Calculated properties

Ni3Pt2 (Fdd2)
functional: r²SCAN with spin–orbit coupling
magnetic anisotropy constant: 0.63 MJ/m³
magnetic anisotropy energy: 0.084 meV per magnetic atom
magnetic anisotropy field: 2.7 T
magnetic hardness parameter: 1.52
bound on the energy product: 69 kJ/m³
spin magnetisation: 0.59 T

La7Ru2Ag2 (Imm2, No. 44)
functional: r²SCAN
nearest neighbours (La–Ru): 2.81 Å
nearest neighbours (La–Ag): 3.22 Å